First-principles data

At the PET-OMAD-S (machine-learned potential) level, Sn replacing In (Sn_{In}) in ZrIr2In in I4/mmm (1 in 8) shows a substitution energy E_sub of -0.2 eV. According to PET-MAD-S 1.6 (machine-learned potential), Ta3Nb4N7 in Amm2 has an incompressibility of 271 GPa. According to PBEsol, the (010) surface of La3Co2Ge4 in C2/m (6.2 Å film) has a mean NN distance of 2.527 Å, a slab thickness d between the centres of the outermost atoms of 4.615 Å and a shortest interatomic distance of 2.334 Å. At the LAK level, the neutral Ag vacancy (V_{Ag}) in Ag6Al in R-3 (28-atom cell, Al-rich) (remark: doubtful: it includes the strain energy of another functional's geometry) shows a formation enthalpy of 0.3 eV. According to HSE06+D3(BJ), a 2D form of Hf2VS4Se2 in C2/m (2 layers) (remark: doubtful) has a CBM depth below vacuum of 5.7 eV. At the HSE06 level, the (110) surface of B2PAs in I-42d (6.6 Å film) shows a calculated Eg^dir of 1.810 eV. At the PBEsol level, the (10-10) surface of Sr2RhGa6 in P-3m1 (20.8 Å film) shows a surface formation energy of 0.6 J/m^2. According to r2SCAN, a Zr5MoRh4(1 0 1) slab in P4/mmm (12.9 Å film) has an electronic DOS in a window of about ±0.2 eV centered on the Fermi energy of 0.870 states/eV per atom. Experiment gives YScO3 (phase not stated) a band gap of 5.8 eV (film, co-sputtered on Ge). At the r2SCAN+rVV10 level, orthorhombic perovskite yttrium scandate shows a calculated maximum gap around the Fermi energy of 5.117 eV and a calculated gap between the highest occupied and lowest unoccupied levels of 5.117 eV. According to GFN1-xTB (tight binding), Pt2Se3 in C2/m has an electronic DOS in a window of about ±0.4 eV centered on the Fermi energy of 0.505 states/eV per atom. According to LDA, a V4W5(1 0 0) slab in I4/mmm (9.2 Å film) (remark: doubtful: it includes the strain energy of another functional's geometry) has a surface formation energy of 3.9 J/m^2. According to PBEsol, Mg5Zn7Ge6O24 in P1 has a highest zone-center phonon frequency of the computed cell of 788.1 1/cm and a mixing enthalpy with respect to R-3 Zn2GeO4 and R-3 Mg2GeO4 of -2.689 meV atom⁻¹. According to r2SCAN, LaBiTe in P4/nmm has an a of 4.503 Å and a cell length c of 9.774 Å. According to vdW-DF, Hf substituting for Y (3-fold site) in Y5Ir2Ga in Fmmm (1 in 20) has an electronic DOS in a window of about ±0.4 eV centered on the Fermi energy of 0.950 states/eV per atom. At the HSE06 level, a Ba6IrPt(11-20) slab in R-3 (7.6 Å film) (remark: doubtful: it includes the strain energy of another functional's geometry) shows a surface formation energy of 0.4 J/m^2. At the r2SCAN level, a Cd2STe(0 1 0) slab in Pmc21 (7.5 Å film) shows a valence band maximum below the vacuum level of 5.4 eV.